Sc5In2AlN8 (C222, #21), Va_Sc^0 defect (site 1 of 4), 48 atoms per supercell, pure elements as reference by DFT (LDA) (remark: doubtful: it includes the strain energy of another functional's geometry) -> defect formation enthalpy ΔH_f 8.81 eV
WNi6Cu5 (Cmmm, #65) by EAM (force field) (remark: doubtful: it relaxed to a cell whose proportions differ from the given one's by over 8%) -> cell volume per atom 11.5 Å^3/atom
MoNiCu (P-6m2), neutral Ni vacancy, 36-atom cell by hybrid DFT (HSE06) -> average DOS within approximately ±0.4 eV of the Fermi level 0.342 states/eV per atom
BaAlSnH, slab model of the (11-20) surface, ~11 Å thick, indexed on the ordered crystal's axes, outermost H replaced by F by hybrid DFT (HSE06) -> CBM depth below vacuum 3.25 eV
Fr3Cu3As2 (R-3m), S substituting for As, 1 in 8 by DFT-PBEsol -> computed maximum bandgap in the neighbourhood of the Fermi energy 0.972 eV, computed HOMO-LUMO gap 0.000 eV
KGaH (C2/m, #12), Ba_K defect, 1 in every 24 substituted by r2SCAN+D4 (remark: doubtful) -> ΔE_sub -0.51 eV
Hf2Ge (I4/mcm, #140), vanadium on the Ge site, 1 in every 8 substituted by hybrid DFT (HSE06) -> ΔE_sub 3.72 eV
(010)-oriented Fe2PtNi4 surface (Cm, #8), 3.9 Å thick film by DFT-PBEsol -> vacuum work function 4.67 eV